Calculated properties

rutile GeO2 (space group P42/mnm, tetragonal), substitutional aluminum on the germanium site complexed with an oxygen vacancy defect, charge +1, atom: Al with 5 O at 1.76 to 1.88 Å, part of the defect / r2SCAN ΔSCF (remark: such values missed their lab check, which had only other elements) / Al 2p BE shift referenced to the aluminum-on-germanium defect with charge -1 1.01 eV / Al 2p initial-state CLS vs. Al_Ge (q = -1) 1.01 eV / core-hole screening contribution to the Al 2p binding-energy shift with respect to substitutional Al_Ge with charge -1 0.00 eV
an isolated pair of neutral La and Bi atoms, lowest electronic state found, spin-unrestricted / scalar-relativistic Hartree-Fock (remark: unlike r2SCAN's) / 2M_S at R = 0.7 Å 4 / 2M_S at R = 0.8 Å 6 / 2M_S at R = 2.4 Å 2
CoSi2 (space group Fm-3m), fluorite-type structure, in uniaxial strain normal to (100), lateral lattice held / DFT (r2SCAN) (remark: run without spin, though a magnetic state lies lower at the highest stress; past the first instability in r2SCAN) / volume change at 45% tensile strain 45.0 % / volume change at 48% tensile strain 48.0 % / volume change at 51% tensile strain 51.0 % / volume change at 54% tensile strain 54.0 % / volume change at 57% tensile strain 57.0 % / volume change at 60% tensile strain 60.0 %
pseudomorphic Re film on Fe(100), 2 monolayers / r2SCAN+rVV10 / electronic work function (EWF) 4.60 eV / nearest-neighbor distance from the first layer to substrate Fe 2.62 Å / Bader charge per atom in the first layer -0.08 e / layer-resolved Hirshfeld spin moment per atom of the top layer, absolute value 0.04 Bohr magnetons / surface-layer d-band centre with respect to the Fermi level -0.72 eV
amorphous-phase MgSiO3, reaction Mg-O + HF → Mg-F + H-O of one molecule with one Mg-O bond, at one 2.03 Å bond picked as typical, with the attacked Mg bonded to 5 O, and the leaving O to 1 Si and 2 Mg at angles of 121° and 124° to the bond / rev-vdW-DF2 on r2SCAN+rVV10 geometries (remark: the same calculation in r2SCAN+rVV10 missed its lab check on reaction energies; a learned potential made the glass; other bonds change too; the search is unsure in glasses with a metal; the molecule falls apart with no barrier; the attacked bond doesn't fully break) / Δ_rE relative to the infinitely separated molecule and glass, negative if exoergic -0.26 eV
an isolated pair of neutral Be and F atoms, lowest electronic state found, relative to the separate atoms / scalar-relativistic ωB97M-V (remark: not checked against measurements) / interatomic potential at 0.25 Å 569.3 eV / interatomic potential at 0.3 Å 382.4 eV / interatomic potential at 0.35 Å 271.2 eV / interatomic potential at 0.4 Å 202.2 eV / interatomic potential at 0.45 Å 156.9 eV / interatomic potential at 0.5 Å 121.9 eV
(111)-twinned MnP-type NiSi with Si replaced by S at the twin boundary, 2.63 solute atoms per nm² / LAK + Landauer transport (remark: the same calculation in r2SCAN missed its lab check on pure metals' clean boundaries; may not be converged) / segregation-induced change in GB specific resistance 0.23 fΩ m² / area-specific resistance 1.86 fΩ m² / mean electron reflectivity 53.0 % / ballistic Landauer conductance per unit area 0.2850 ×10¹⁵ S/m²
neutral O atom interacting with a neutral Nb atom in vacuum, lowest electronic state found, relative to the separate atoms / scalar-relativistic ωB97M-V (remark: not checked against measurements) / interatomic potential at 0.15 Å 10769.2 eV / interatomic potential at 0.2 Å 6335.6 eV / interatomic potential at 0.25 Å 4001.8 eV / interatomic potential at 0.3 Å 2622.0 eV / interatomic potential at 0.35 Å 1781.0 eV / interatomic potential at 0.4 Å 1253.1 eV
OH-terminated anatase TiO2(001) (4.7 terminal OH nm⁻²), surface Ti atom (bonded to 5 O, and to N of the adsorbate; 1.5 Å below the adsorbate-free surface's top heavy atom) beside intact adsorbed SiMe3(NMe2), coverage 0.78 per nm² / r2SCAN ΔSCF on r2SCAN+rVV10 geometries (remark: its lab check passed, but had no case like this; the real surface's full reconstruction is left out; its calibration, in a metal, may not carry over; at best metastable, as a reacted form is lower; less sure for a transition metal in a compound) / BE(Ti 2p3/2) relative to E_vac of the surface prior to adsorption (single-line experimental calibration) 463.32 eV
a-Si3N4 slab terminated by NH2 (4.3 nm⁻²) and NH (4.3 nm⁻²), reaction [C2F3O2]* + Hf(NMe2)4 → NMe2* + [C2F3O2]Hf(NMe2)3 (Hf(NMe2)4 = tetrakis(dimethylamido)hafnium) at a full inhibitor layer of CF3COOH (bound by CF3COOH + NH2* → C2O2F3* + NH3; 3.4 per nm²), 1.16 nm² cell / optB88-vdW//r2SCAN+rVV10 (remark: not checked against measurements; an unconfirmed saddle; its edge-sharing tetrahedra may be unusually reactive; one patch of a glass that a learned potential made; the slab has a lower form) / E_TS − E(separated reactants) 1.59 eV / surface reaction barrier starting from the adsorbed state 2.70 eV
wurtzite GaN (space group P63mc), Ge on N's site, charge +1, spin 1, about C3v symmetry, nucleus: Ga with 4 N at 1.94 to 1.97 Å, 3.69 Å from the atom with the most spin, mean of 6 alike / DD-PBE0 on HSE06 geometries / C_Q(⁶⁹Ga) 8.09 MHz / net spin within the atom's Voronoi cell -0.001 electrons
Cl substitution for Al at the (112)[1-10] symmetric tilt GB in CuAl2 (θ phase), substituting for Al 0.4 Å from the boundary plane, one solute atom per 0.83 nm² / DFT (r2SCAN) (remark: not checked against measurements; the solute relaxes over 1 Å off that site) / segregation energy from substitutional solution in the CuAl2 bulk (negative when the solute is bound) -0.68 eV
surface reaction H2(ad) → 2 H(ad) on Ir(111) with coadsorbed acetylacetonate (acac) at 3.1 nm⁻², 1.61 nm² cell, acac: acetylacetonate / harmonic transition-state theory on r2SCAN+rVV10//rev-vdW-DF2 (remark: the same calculation in rev-vdW-DF2 missed its lab check on clean surfaces' barriers; the layer has a lower arrangement that the search missed; the search may have missed a lower arrangement of the layer; no saddle, as the path falls straight to the products) / log10 γ (reaction probability per gas-phase collision with the surface, no blocking by the layer, 300 °C) -0.1
Si(110):H with one Si–H bond per top-layer atom, reaction Si-H* + MoO2Cl2 → Si-MoO2Cl* + HCl, 1.25 nm² cell, gas at 10 Pa / transition-state theory on r2SCAN+rVV10 (remark: this method missed its lab check on sticking probabilities; a higher saddle may lie on the way; a spin crossing wasn't calculated; from a constrained structure, not a true saddle; the product isn't quite the equation's; with estimated vibrations) / log10 of the site-normalized net reaction rate in s⁻¹ at 150 °C, with competing channels neglected -7.7 / log10 of the site-normalized net reaction rate in s⁻¹ at 250 °C, with competing channels neglected -6.4 / log10 of the site-normalized net reaction rate in s⁻¹ at 350 °C, with competing channels neglected -5.4 / log10 of the site-normalized net reaction rate in s⁻¹ at 450 °C, with competing channels neglected -4.7
Mo(110) surface with a 1/2 ML (2×1) oxygen overlayer in threefold sites, F atom (bonded to Mo; F-Mo 1.86 Å) of intact adsorbed MoF6, coverage 0.89 per nm² / r2SCAN on r2SCAN+rVV10 geometries (remark: partly dissociated, with a bond stretched by over 18%; at best metastable, as a reacted form is lower; a bond of the surface opens) / net Bader charge of the fluorine atom in the ground state -0.59 e / Bader charge on F in the core-hole state, including the charge of the hole 0.03 e / increase in the adsorbate's Bader electron population with the core hole (an overestimate of the charge transfer) 0.76
α-quartz SiO2 (space group P3221, trigonal), substitutional zinc on the silicon site, charge -1, spin 1/2, about C2 symmetry, nucleus: O with 1 Si at 1.59 Å and 1 Zn at 1.86 Å, with the most spin, mean of 4 alike / PBEsol on HSE06 geometries (remark: the sign means little, as η is near 1) / ¹⁷O quadrupolar coupling constant C_Q 4.15 MHz
amorphous InGaO_x (In/Ga = 1/5), O atom (bonded to 1 In and 3 Ga; 2.55 Å from the defect) at interstitial H (charge -1; as a hydroxyl; nearest metals Ga at 2.3 Å, Ga at 2.4 Å, In at 2.6 Å, Ga at 2.8 Å and Ga at 3.0 Å) / HSE06 on r2SCAN geometries (remark: such values missed their lab check; a learned potential made the glass; metals trap two of the electrons, and in HSE06 such forms are almost never as stable as charge +1) / NQCC C_Q for ¹⁷O -2.63 MHz
Ga-doped wurtzite Al0.75Sc0.25N with Ga on 16.7% of cation sites, (0001) film at -2% biaxial strain, one quasi-random Al28Sc12Ga8N48 cell, single domain / DFT (r2SCAN) (remark: the same calculation in r2SCAN+rVV10 missed its lab check) / clamped-film piezoelectric coefficient d33,f along the film normal 4.48 pm/V
InGaZnO4 with an amorphous structure, In atom (bonded to 5 O; to 6 O without the defect; 3.67 Å from the defect) at interstitial H (charge -1; as a hydroxyl; nearest metals Ga at 2.5 Å, Ga at 2.7 Å, In at 2.7 Å, Zn at 2.7 Å and Ga at 2.8 Å) / DFT (r2SCAN) (remark: such values missed their lab check, which had only other elements; a learned potential made the glass; it may ionize in a larger cell; metals trap two of the electrons, and in HSE06 such forms are almost never as stable as charge +1; includes a lasting rearrangement of the glass) / QCC C_Q for In-115 314 MHz / EFG asymmetry parameter η 0.67
Al2RhLi (space group Fm-3m, cubic) / r2SCAN + Boltzmann transport (remark: this method missed its lab check) / phonon-limited electrical resistivity at 295 K 8.56 μΩ cm / phonon-limited electrical resistivity at 373 K 11.2 μΩ cm / phonon-limited electrical resistivity at 673 K 20.9 μΩ cm
decomposition of chemisorbed or physisorbed CH3CHCH to surface-bound CH2CHCH and H on Al/Ni-terminated NiAl(110) / RPBE//rev-vdW-DF2 (remark: not checked against measurements) / ΔE_rxn (species adsorbed separately) 0.50 eV
dissociation of gaseous LaHCl2⁺ into LaCl2 and H⁺ / ωB97M-V//ωB97X-D3(BJ) (remark: not checked against measurements) / energy of dissociation at 0 K 7.65 eV
a-InGaZnO (In:Ga:Zn = 1:1:2) with one O atom replaced by N, charge 0, with N bonded to Zn at 1.89 Å, Zn at 1.95 Å, In at 2.12 Å / DFT (r2SCAN) (remark: a learned potential made the glass) / Bader charge of that N -1.11 e
an extra Cu atom in fluorosilicate glass (SiOF) with 7% F, mean over cells' lowest sites / HSE06 on r2SCAN geometries (remark: not checked against measurements; the glass is a bond-switching model) / double donor level (2+/+) above E_v 0.95 eV / transition level (+/−) above E_v 5.56 eV
gas-phase dissociative electron attachment e⁻ + Te(OMe) → Te⁻ + OCH3 / CCSD(T)//ωB97X-D3(BJ) (remark: not checked against measurements) / 0 K thermochemical threshold energy 0.27 eV
substitutional F impurity at a lattice site 1.8 Å beneath the (100) surface of Cu / rev-vdW-DF2 (remark: this method missed its lab check on pure metals; metastable, as the impurity lies over 1 eV lower away from the site) / E_f(F_Cu) vs. HF(g) − 0.5 H2(g) and solid Cu 1.81 eV / energy of the impurity at this site relative to the same kind of site 5.4 Å deep (negative means more stable here) -0.03 eV
the reaction SiI2OCH(CH3)2* → CH3CH(CH3)O* + SiI2* on Si-terminated C54-TiSi2(111) / rev-vdW-DF2 / O-Si bond length in the transition state (breaking bond) 3.35 Å / magnitude of the imaginary vibrational wavenumber at the saddle point, slab kept rigid 75 cm^-1 / net Bader charge of the adsorbate at the transition state -1.07 e / ZPE correction to the forward barrier -0.02 eV
the aqueous cleavage of the Y-O bond of Y(OH)2(H2O)-OSi(OH)3 (a cluster model of a silicate of Y) by HF2⁻, 3 further explicit waters, etchant at 1 mol/L, a path on which the metal first binds the new group / ωB97M-V/C-PCM//B3LYP-D4 (remark: this method missed its lab check; includes the metal's uptake of water; the metal may hold too few waters; forms with a further bridge, which can be much lower, were left out) / Gibbs energy ΔG at 25 °C of the third intermediate referenced to the separated reactants (uncleaved bond, new ligand other than water at the metal centre) -137.9 kJ/mol / Gibbs free energy of the fourth transition state (Y-O bond cleavage) relative to the separated reactants at 25 °C -93.0 kJ/mol / Gibbs free energy of the product complex relative to the separated reactants at 25 °C -93.4 kJ/mol
monoclinic ZrO2, substitutional sulfur on the oxygen site, on the O site with 3 Zr neighbours at a mean 2.09 Å, net spin 1 μB at charge +3 and 0 μB at charge +2, in a metastable form at charge +2 / DFT (r2SCAN) (remark: it has rearranged away from the named sites; one charge is never the lowest (negative U); the host also self-traps holes; such energies were too low in their lab check) / Franck-Condon photoionization energy for hole release from charge +3 1.45 eV
gaseous Ga(NMe2)2⁺, cation of: bis(dimethylamido)gallium / ωB97M-V//ωB97X-D3(BJ) / spin degeneracy of the electronic ground state 1
Sb on In's site beside a vacancy of Se in free-standing monolayer InSe / hybrid DFT (HSE06) (remark: a lower bound, as the guest's own compounds aren't counted; not checked against measurements) / neutral-state formation energy at In-rich chemical potentials, with solid antimony as the Sb source 2.09 eV / neutral-state formation energy at Se-rich chemical potentials, with solid antimony as the Sb source 2.09 eV
beta-Ga2O3 (space group C2/m), As on O's site, on the O site with 3 Ga neighbours at a mean 1.91 Å, net spin 1 μB at charge 0 and 0 μB at charge -1 / DD-r2SCAN (remark: one charge is never the lowest (negative U)) / acceptor level (0/−) above E_v 3.68 eV / acceptor level (0/−) below E_c 1.86 eV